Within DFT-r2SCAN, AlZn$_{2}$RhSc$_{4}$ in R$\bar{3}$m, no. 166 is found to have a real permittivity ε′ at 633 nm of -1.3 and an imaginary part of the dielectric constant at a wavelength of 633 nm of 17. RbLuN$_{4}$H$_{8}$ in C2/c, no. 15 was studied in DFT-r2SCAN, where its electric field gradient V$_{zz}$ at Rb equals 5.29 ×10²¹ V/m², its EFG asymmetry parameter η at the Rb site equals 0.33, its size of the Rb NMR quadrupolar coupling C$_{Q}$ equals 17.1 MHz, its frequency of the uppermost Rb NQR line equals 8.69 MHz, its electric field gradient V$_{zz}$ at Lu equals -5.14 ×10²¹ V/m² and its EFG asymmetry parameter η at the Lu site equals 0.88. Within DFT-HSE06, IrNaRb$_{2}$Cl$_{6}$ in P$\bar{3}$m1, no. 164 is found to have a computed E$_{gap}$ of 3.52 eV. PtY$_{2}$Sb in Amm2, no. 38 was studied in r2SCAN+rVV10, where its worst-axis ρ$_{0λ}$ equals 39.7 ×10⁻¹⁶ Ω m². BaCuSbSe3 in P21/m was studied in r2SCAN+rVV10, where its elastic tensor component C$_{11}$ equals 63.5 GPa, its elastic tensor component C$_{12}$ equals 37.5 GPa, its elastic tensor component C$_{13}$ equals 30.4 GPa, its elastic tensor component C$_{22}$ equals 96.6 GPa, its elastic tensor component C$_{23}$ equals 21.6 GPa and its elastic tensor component C$_{33}$ equals 83.5 GPa. Within r2SCAN shifted to the HSE06 gap, Bi$_{2}$CaO$_{4}$ in Fdd2, no. 43 is found to have a n(0) of 2.39, an electronic part of the relative permittivity (ε$_{el}$) of 5.70, an index of refraction at 589 nm of 2.58, an optical anisotropy Δn in the long-wavelength limit of 0.131, a birefringence at 589 nm of 0.202 and a direct-transition absorption onset at α = 1 × 10⁴ cm⁻¹ of 2.33 eV. Within DFT-r2SCAN, ReMgF$_{6}$ in R$\bar{3}$, no. 148 is found to have an electron density-of-states effective mass of 34 m_0, a conduction-band effective DOS at 300 K of 5e+21 per cm³, a gap to the next-higher conduction band in the same spin channel of 0.00 eV, an energy of the opposite-spin conduction band minimum above the CBM of 1.62 eV, an effective mass of a hole (m*$_{h}$) of 12 m_0 and a hole density-of-states effective mass of 12 m_0. Cu$_{9}$YCa$_{2}$ in P6$_{3}$/mmc, no. 194 was studied in DFT-r2SCAN, where its partial DOS of Ca 3d states at E$_{F}$ per eV and Ca atom equals 0.52, its partial DOS of Y 4d states at E$_{F}$ per eV and Y atom equals 1.06 and its partial DOS of Cu 3d states at E$_{F}$ per eV and Cu atom equals 0.10.